We ran TASK on V_O near the a-HfO2/a-In3GaZn2O8 interface (2.5 Å from interface 1 in a-In3GaZn2O8, coordinated by 3 In and 1 Zn) (remark: one site in one model; a lower structure may be missing; the same calculation in HSE06 missed its lab check) and found that its effective correlation energy U (charge +1) is -0.30 eV.
We ran HSE on N_O in amorphous In-Ga-Zn-O (In:Ga:Zn = 2:1:3) (oxygen site, original nearest neighbors: Zn 1.89 Å, In 2.05 Å, In 2.12 Å) (remark: a learned potential made the glass; not checked against measurements, and a related check on crystals missed; a single hole may be bound too weakly; one site in one model) and found that its effective correlation energy U is 0.47 eV.
When the O2 interstitial in amorphous In-Zn oxide with a cation ratio of In:Zn = 2:1 (site beside a cavity, triplet O2 when q = 0, no metal–O bond at either end) is calculated with HISS (remark: a learned potential made the glass; not checked against measurements, and a related check on crystals missed; one site in one model), the effective correlation energy U is 0.79 eV.
We ran HSE on an O3≡Si• dangling bond near the SiO2/Si0.75Ge0.25(001) interface, with the Si0.75Ge0.25 pseudomorphically strained to Si (distance from interface 2 into the amorphous SiO2: 3.6 Å) (remark: one site in one model; this method missed its lab check) and found that its effective correlation energy U (charge 0) is 1.77 eV.